- BaYbB2O6 (space group R-3): DFT-PBEsol density 5.177 g/cm3, average nearest-neighbor distance 1.587 Å, lattice constant a 5.199 Å, cell parameter along the c axis 17.60 Å, average distance from the Yb site to its 6 nearest neighbors 2.194 Å
- ZnPtSr$_2$ (space group R3m, #160): DFT (LDA) heat of formation -0.58 eV per atom
- PtAu$_5$ (space group P4/mmm, #123): DFT-HSE06 heat of formation 0.01 eV per atom
- BaPt4Au (space group P-6m2): DFT-HSE06 mean atomic volume 19.7 Å³/atom